Simulation summary

* Hf2TiC2 [C2/m], (001) surface, 11.7 Å film: PET-OMat-S (machine-learned potential) surface energy 1.79 J/m²